Relaxed structures from a DFT study of Cu on Si's site at the C core of the 90° Shockley partial in SiC (F-43m)

They can include metastable forms and reference structures, such as a clean host or a free molecule. Learned potentials proposed many of the starting structures, and made any amorphous part.

The defect in the perfect supercell (C288CuSi287, charge -3), relaxed in r2SCAN:
576
Lattice="16.0065 -15.0911 0 16.0065 15.0911 0 0 0 12.3218" pbc="T T T"
C 16.007 -13.205 0
Si 17.783 -12.576 0
C 12.449 -10.687 0
C 17.783 -10.691 0
Si 14.227 -10.061 0
C 8.892 -8.172 0
C 14.226 -8.174 0
C 19.559 -8.176 0.001
Si 10.67 -7.545 0
Si 16.007 -7.546 0
C 10.671 -5.658 0
C 16.003 -5.66 0
C 21.32 -5.657 0.015
Si 7.113 -5.029 0
Si 12.45 -5.03 0
Si 17.788 -5.033 0
C 7.115 -3.143 0
C 12.45 -3.144 0
C 17.785 -3.145 0
C 23.119 -3.143 0.002
C 28.458 -3.144 0
Si 3.553 -2.515 0
Si 8.892 -2.512 0
Si 14.23 -2.516 0
Si 19.573 -2.521 -0.001
C 3.558 -0.629 0
C 8.893 -0.629 0
C 14.229 -0.631 0
C 19.564 -0.629 0
C 24.889 -0.607 0.016
C 30.237 -0.628 0
Si 5.334 0.002 0
Si 10.672 0.004 0
Si 16.009 0 0
Si 21.35 -0.006 -0.001
C 5.336 1.885 0
C 10.672 1.885 0
C 16.008 1.885 0
C 21.342 1.887 0
C 26.677 1.892 0.001
Si 7.116 2.522 0
Si 12.45 2.52 0
Si 17.786 2.515 0
Si 23.123 2.514 0
C 7.114 4.399 0
C 12.451 4.396 0
C 17.786 4.401 0
C 23.12 4.406 0
Si 14.223 5.036 0
Si 19.563 5.03 0
Si 24.898 5.03 0
C 8.894 6.915 -0.001
C 14.229 6.916 0
C 19.565 6.917 0
Si 15.999 7.548 0
Si 21.34 7.547 0
Si 10.674 7.583 0
C 16.012 9.432 0
C 21.344 9.434 0
Si 12.416 10.046 0.001
Si 17.78 10.06 0
C 17.787 11.947 0
Si 16.001 15.088 -0.001
C 10.743 9.383 0.115
Si 15.114 -12.579 1.539
C 15.116 -10.69 1.54
C 20.453 -10.689 1.54
Si 11.559 -10.062 1.54
Si 16.895 -10.061 1.54
C 11.559 -8.173 1.54
C 16.893 -8.175 1.541
C 22.231 -8.173 1.539
Si 8.002 -7.545 1.54
Si 13.338 -7.546 1.54
Si 18.676 -7.544 1.539
C 8.004 -5.657 1.54
C 13.337 -5.659 1.54
C 18.663 -5.659 1.546
C 24.01 -5.658 1.54
Si 9.781 -5.029 1.54
Si 15.118 -5.031 1.54
Si 20.451 -5.033 1.539
Si 25.809 -5.044 1.508
C 4.448 -3.143 1.54
C 9.782 -3.143 1.54
C 15.117 -3.145 1.54
C 20.451 -3.143 1.543
C 25.787 -3.143 1.541
Si 6.224 -2.513 1.54
Si 11.561 -2.514 1.54
Si 16.9 -2.517 1.54
Si 22.243 -2.523 1.531
Si 27.559 -2.528 1.53
C 0.891 -0.628 1.54
C 6.226 -0.629 1.54
C 11.561 -0.63 1.54
C 16.896 -0.63 1.54
C 22.23 -0.627 1.543
C 27.566 -0.629 1.539
Si 2.666 0 1.54
Si 8.004 0.004 1.54
Si 13.341 0.001 1.54
Si 18.679 -0.003 1.539
Si 24.012 0.003 1.54
Si 29.339 -0.008 1.537
C 2.668 1.887 1.54
C 8.004 1.885 1.54
C 13.341 1.883 1.54
C 18.675 1.886 1.54
C 24.005 1.898 1.546
C 29.345 1.886 1.54
Si 4.447 2.519 1.54
Si 9.784 2.522 1.54
Si 15.118 2.517 1.54
Si 20.455 2.513 1.54
Si 25.786 2.513 1.539
C 9.784 4.398 1.54
C 15.119 4.399 1.54
C 20.453 4.403 1.54
C 25.787 4.405 1.541
Si 6.23 5.039 1.537
Si 11.565 5.032 1.545
Si 16.894 5.032 1.54
Si 22.231 5.031 1.54
C 11.569 6.892 1.549
C 16.898 6.916 1.54
C 22.231 6.919 1.54
Si 18.672 7.546 1.54
Si 8.013 7.557 1.53
Si 13.332 7.551 1.541
C 13.366 9.432 1.549
C 18.678 9.433 1.54
Si 15.118 10.057 1.545
Si 20.451 10.062 1.54
C 15.121 11.947 1.54
Si 16.89 12.573 1.54
C 16.006 -13.205 3.08
Si 17.784 -12.576 3.08
C 12.448 -10.689 3.08
C 17.784 -10.69 3.08
Si 14.226 -10.063 3.08
Si 19.566 -10.057 3.08
C 8.891 -8.172 3.081
C 14.226 -8.175 3.081
C 19.563 -8.174 3.08
Si 10.67 -7.546 3.08
Si 16.006 -7.546 3.081
Si 21.349 -7.541 3.077
C 10.67 -5.658 3.08
C 16.001 -5.66 3.082
C 21.339 -5.658 3.081
Si 7.114 -5.029 3.08
Si 12.449 -5.03 3.08
Si 17.784 -5.032 3.082
Si 23.132 -5.034 3.07
C 7.115 -3.143 3.08
C 12.449 -3.145 3.08
C 17.783 -3.144 3.081
C 23.12 -3.143 3.08
C 28.456 -3.146 3.08
Si 3.555 -2.514 3.081
Si 8.893 -2.513 3.08
Si 14.23 -2.516 3.08
Si 19.569 -2.518 3.079
Si 24.906 -2.525 3.071
C 3.558 -0.628 3.081
C 8.893 -0.629 3.081
C 14.229 -0.632 3.08
C 19.562 -0.628 3.081
C 24.896 -0.626 3.082
C 30.234 -0.63 3.08
Si 5.335 0.003 3.08
Si 10.672 0.003 3.081
Si 16.009 -0.001 3.08
Si 21.346 -0.004 3.079
Si 26.675 -0.009 3.077
C 5.337 1.887 3.08
C 10.673 1.884 3.081
C 16.008 1.884 3.08
C 21.341 1.888 3.081
C 26.676 1.887 3.08
Si 7.116 2.522 3.08
Si 12.453 2.515 3.082
Si 17.786 2.515 3.08
Si 23.12 2.517 3.082
Si 28.453 2.51 3.079
C 7.115 4.403 3.08
C 12.455 4.389 3.085
C 17.787 4.401 3.08
C 23.118 4.407 3.082
Si 8.898 5.04 3.078
Si 14.227 5.032 3.081
Si 19.563 5.031 3.08
Si 24.898 5.03 3.081
C 8.895 6.918 3.08
C 14.235 6.912 3.082
C 19.566 6.918 3.08
Si 16.005 7.546 3.081
Si 21.341 7.547 3.08
Si 10.679 7.553 3.075
C 10.669 9.434 3.095
C 16.021 9.432 3.085
C 21.345 9.434 3.08
Si 12.446 10.052 3.075
Si 17.787 10.06 3.082
C 17.788 11.948 3.081
Si 14.221 12.569 3.078
Si 16.002 15.088 3.08
Si 15.114 -12.579 4.621
C 15.116 -10.69 4.621
C 20.453 -10.689 4.621
Si 11.558 -10.063 4.621
Si 16.896 -10.061 4.621
C 11.558 -8.174 4.621
C 16.894 -8.175 4.621
C 22.232 -8.173 4.621
Si 8.002 -7.544 4.621
Si 13.337 -7.546 4.621
Si 18.678 -7.544 4.621
C 8.004 -5.657 4.621
C 13.335 -5.66 4.621
C 18.671 -5.659 4.621
C 24.008 -5.657 4.621
Si 9.781 -5.029 4.621
Si 15.115 -5.031 4.621
Si 20.459 -5.032 4.621
Si 25.797 -5.036 4.621
C 4.449 -3.142 4.621
C 9.782 -3.144 4.621
C 15.116 -3.145 4.621
C 20.452 -3.143 4.621
C 25.785 -3.142 4.621
Si 6.225 -2.512 4.621
Si 11.561 -2.514 4.621
Si 16.898 -2.516 4.621
Si 22.239 -2.521 4.621
Si 27.563 -2.526 4.621
C 0.89 -0.629 4.621
C 6.226 -0.627 4.621
C 11.561 -0.631 4.621
C 16.895 -0.629 4.621
C 22.23 -0.628 4.621
C 27.566 -0.63 4.621
Si 2.665 0 4.621
Si 8.004 0.004 4.621
Si 13.342 -0.002 4.621
Si 18.677 -0.002 4.621
Si 24.012 -0.006 4.621
Si 29.341 -0.007 4.621
C 2.668 1.887 4.621
C 8.005 1.887 4.621
C 13.343 1.878 4.621
C 18.674 1.887 4.621
C 24.007 1.889 4.621
C 29.344 1.886 4.621
Si 4.447 2.519 4.621
Si 9.784 2.521 4.621
Si 15.119 2.515 4.621
Si 20.453 2.514 4.621
Si 25.787 2.511 4.621
C 9.784 4.401 4.621
C 15.121 4.397 4.621
C 20.452 4.403 4.621
C 25.787 4.403 4.621
Si 6.229 5.037 4.621
Si 11.565 5.034 4.621
Si 16.896 5.031 4.621
Si 22.23 5.033 4.621
C 11.565 6.912 4.621
C 16.902 6.915 4.621
C 22.231 6.921 4.621
Si 13.338 7.546 4.621
Si 18.674 7.546 4.621
Si 8.012 7.553 4.62
C 13.345 9.43 4.621
C 18.684 9.433 4.62
Si 15.115 10.056 4.621
Si 20.454 10.062 4.62
C 15.119 11.946 4.621
Si 16.892 12.573 4.621
C 10.668 9.434 6.147
C 16.006 -13.205 6.161
Si 17.784 -12.576 6.161
C 12.448 -10.689 6.161
C 17.784 -10.69 6.161
Si 14.226 -10.063 6.161
Si 19.566 -10.057 6.162
C 8.891 -8.172 6.16
C 14.226 -8.175 6.16
C 19.563 -8.174 6.161
Si 10.67 -7.546 6.161
Si 16.006 -7.546 6.161
Si 21.349 -7.541 6.165
C 10.67 -5.658 6.161
C 16.001 -5.66 6.159
C 21.339 -5.658 6.16
Si 7.114 -5.028 6.161
Si 12.449 -5.03 6.161
Si 17.784 -5.032 6.16
Si 23.132 -5.034 6.171
C 7.115 -3.143 6.161
C 12.449 -3.145 6.161
C 17.783 -3.144 6.16
C 23.119 -3.143 6.161
C 28.456 -3.146 6.162
Si 3.555 -2.514 6.161
Si 8.893 -2.513 6.161
Si 14.23 -2.516 6.161
Si 19.569 -2.518 6.162
Si 24.906 -2.525 6.171
C 3.558 -0.628 6.161
C 8.893 -0.629 6.161
C 14.229 -0.632 6.162
C 19.562 -0.628 6.16
C 24.896 -0.627 6.16
C 30.234 -0.63 6.161
Si 5.335 0.003 6.161
Si 10.672 0.003 6.161
Si 16.009 -0.001 6.162
Si 21.346 -0.004 6.162
Si 26.675 -0.009 6.165
C 5.337 1.887 6.161
C 10.673 1.884 6.161
C 16.008 1.884 6.162
C 21.341 1.888 6.16
C 26.676 1.887 6.161
Si 7.116 2.522 6.161
Si 12.453 2.514 6.159
Si 17.786 2.515 6.162
Si 23.12 2.517 6.16
Si 28.453 2.51 6.162
C 7.115 4.402 6.161
C 12.456 4.389 6.157
C 17.787 4.401 6.162
C 23.118 4.407 6.159
Si 8.898 5.04 6.163
Si 14.228 5.032 6.16
Si 19.563 5.031 6.161
Si 24.897 5.03 6.161
C 8.895 6.918 6.161
C 14.234 6.913 6.16
C 19.566 6.918 6.161
Si 16.005 7.546 6.16
Si 21.341 7.548 6.161
Si 10.678 7.553 6.167
C 16.02 9.431 6.157
C 21.345 9.434 6.162
Si 12.445 10.052 6.167
Si 17.787 10.06 6.159
C 17.788 11.948 6.161
Si 14.221 12.568 6.164
Si 16.002 15.088 6.161
Si 15.114 -12.579 7.702
C 15.116 -10.69 7.701
C 20.453 -10.689 7.701
Si 11.559 -10.062 7.701
Si 16.895 -10.061 7.702
C 11.559 -8.173 7.701
C 16.892 -8.175 7.7
C 22.231 -8.174 7.702
Si 8.002 -7.545 7.701
Si 13.338 -7.546 7.701
Si 18.676 -7.544 7.702
C 8.004 -5.657 7.701
C 13.337 -5.659 7.701
C 18.663 -5.659 7.695
C 24.008 -5.658 7.701
Si 9.781 -5.029 7.701
Si 15.118 -5.031 7.701
Si 20.451 -5.034 7.702
Si 25.807 -5.045 7.734
C 4.448 -3.143 7.701
C 9.782 -3.143 7.701
C 15.117 -3.145 7.701
C 20.45 -3.143 7.699
C 25.787 -3.144 7.702
Si 6.224 -2.513 7.701
Si 11.561 -2.514 7.701
Si 16.9 -2.517 7.702
Si 22.243 -2.523 7.71
Si 27.559 -2.528 7.712
C 0.891 -0.629 7.701
C 6.226 -0.629 7.701
C 11.561 -0.63 7.701
C 16.896 -0.63 7.702
C 22.229 -0.627 7.699
C 27.565 -0.629 7.703
Si 2.665 0 7.701
Si 8.004 0.004 7.701
Si 13.341 0.001 7.702
Si 18.679 -0.003 7.702
Si 24.011 0.003 7.702
Si 29.339 -0.008 7.705
C 2.668 1.887 7.701
C 8.004 1.885 7.701
C 13.341 1.882 7.702
C 18.675 1.886 7.702
C 24.006 1.897 7.695
C 29.344 1.886 7.701
Si 4.447 2.519 7.702
Si 9.784 2.522 7.702
Si 15.118 2.517 7.702
Si 20.455 2.513 7.702
Si 25.787 2.513 7.702
C 9.783 4.398 7.701
C 15.119 4.399 7.702
C 20.453 4.403 7.701
C 25.787 4.405 7.7
Si 6.23 5.039 7.705
Si 11.565 5.032 7.697
Si 16.894 5.032 7.702
Si 22.231 5.031 7.701
C 11.568 6.892 7.692
C 16.898 6.916 7.702
C 22.231 6.919 7.701
Si 18.672 7.546 7.702
Si 8.013 7.557 7.711
Si 13.331 7.551 7.701
C 13.364 9.433 7.693
C 18.678 9.433 7.702
Si 15.117 10.057 7.697
Si 20.451 10.062 7.702
C 15.121 11.947 7.701
Si 16.89 12.573 7.702
C 10.74 9.382 9.127
C 16.007 -13.205 9.241
Si 17.783 -12.576 9.241
C 12.449 -10.687 9.241
C 17.783 -10.691 9.241
Si 14.227 -10.061 9.242
Si 19.564 -10.058 9.243
C 8.892 -8.172 9.241
C 14.226 -8.174 9.241
C 19.558 -8.176 9.24
Si 10.67 -7.545 9.241
Si 16.007 -7.546 9.242
Si 21.348 -7.539 9.248
C 10.671 -5.658 9.241
C 16.003 -5.66 9.241
C 21.319 -5.657 9.226
Si 7.113 -5.029 9.242
Si 12.45 -5.03 9.241
Si 17.788 -5.033 9.241
C 7.115 -3.143 9.241
C 12.45 -3.144 9.242
C 17.785 -3.145 9.241
C 23.119 -3.143 9.24
C 28.457 -3.144 9.242
Si 3.553 -2.515 9.242
Si 8.892 -2.512 9.241
Si 14.23 -2.516 9.242
Si 19.573 -2.521 9.243
C 3.558 -0.629 9.241
C 8.893 -0.629 9.241
C 14.229 -0.631 9.242
C 19.564 -0.629 9.241
C 24.889 -0.608 9.227
C 30.237 -0.628 9.242
Si 5.334 0.002 9.241
Si 10.672 0.004 9.242
Si 16.009 0 9.242
Si 21.35 -0.006 9.243
Si 26.673 -0.009 9.248
C 5.336 1.885 9.241
C 10.672 1.885 9.242
C 16.008 1.885 9.242
C 21.342 1.887 9.241
C 26.677 1.892 9.24
Si 7.116 2.522 9.242
Si 12.45 2.52 9.242
Si 17.787 2.515 9.242
Si 23.123 2.514 9.241
Si 28.454 2.513 9.243
C 7.114 4.398 9.242
C 12.451 4.397 9.242
C 17.786 4.401 9.242
C 23.12 4.406 9.241
Si 8.896 5.048 9.243
Si 14.223 5.036 9.242
Si 19.563 5.03 9.242
Si 24.898 5.03 9.241
C 8.893 6.914 9.242
C 14.229 6.916 9.241
C 19.565 6.917 9.242
Si 15.999 7.548 9.242
Si 21.34 7.547 9.242
Si 10.673 7.582 9.241
C 16.012 9.432 9.242
C 21.344 9.434 9.242
Si 12.414 10.047 9.242
Si 17.78 10.06 9.242
C 17.787 11.947 9.242
Si 14.211 12.567 9.243
Si 16.001 15.087 9.242
Si 23.138 -5.043 9.27
Si 24.917 -2.529 9.271
Si 15.116 -12.575 10.781
C 15.118 -10.686 10.782
C 20.446 -10.699 10.782
Si 11.559 -10.062 10.781
Si 16.897 -10.059 10.782
C 11.559 -8.172 10.782
C 16.893 -8.174 10.782
C 22.219 -8.198 10.781
Si 8.002 -7.545 10.781
Si 13.339 -7.546 10.782
Si 18.677 -7.545 10.781
Si 24.012 -7.507 10.781
C 8.004 -5.657 10.781
C 13.337 -5.659 10.782
C 18.669 -5.66 10.782
C 23.871 -5.708 10.78
Si 9.782 -5.029 10.782
Si 15.119 -5.031 10.782
Si 20.463 -5.037 10.782
Cu 25.787 -5.029 10.783
C 4.447 -3.143 10.781
C 9.782 -3.143 10.781
C 15.117 -3.145 10.782
C 20.453 -3.145 10.782
C 25.787 -2.996 10.783
Si 6.223 -2.513 10.781
Si 11.561 -2.513 10.782
Si 16.901 -2.517 10.782
Si 22.247 -2.526 10.782
Si 27.531 -2.53 10.783
C 0.889 -0.63 10.781
C 6.225 -0.629 10.782
C 11.561 -0.63 10.782
C 16.897 -0.63 10.782
C 22.232 -0.628 10.782
C 27.584 -0.609 10.782
Si 2.663 -0.002 10.781
Si 8.004 0.005 10.782
Si 13.341 0.002 10.782
Si 18.68 -0.003 10.782
Si 24.019 -0.007 10.782
Si 29.342 0.002 10.782
C 2.666 1.883 10.781
C 8.004 1.886 10.782
C 13.34 1.883 10.782
C 18.675 1.886 10.782
C 24.008 1.893 10.782
C 29.351 1.896 10.781
Si 4.444 2.515 10.782
Si 9.783 2.524 10.782
Si 15.117 2.518 10.782
Si 20.456 2.513 10.782
Si 25.788 2.512 10.782
C 9.783 4.4 10.782
C 15.118 4.4 10.782
C 20.453 4.402 10.782
C 25.788 4.406 10.781
Si 6.221 5.032 10.781
Si 11.559 5.047 10.782
Si 16.893 5.032 10.782
Si 22.231 5.031 10.781
C 11.562 6.913 10.782
C 16.897 6.917 10.781
C 22.231 6.919 10.781
Si 18.671 7.546 10.782
Si 13.325 7.555 10.782
C 13.343 9.431 10.782
C 18.678 9.433 10.781
Si 15.101 10.056 10.782
Si 20.451 10.062 10.781
C 15.118 11.946 10.782
Si 16.887 12.572 10.782
Si 19.565 -10.058 12.32
Si 21.349 -7.539 12.315
Si 23.141 -5.043 12.292
Si 24.917 -2.528 12.294
Si 26.673 -0.008 12.316
Si 28.454 2.513 12.32
Si 8.896 5.049 12.32
Si 14.212 12.567 12.32
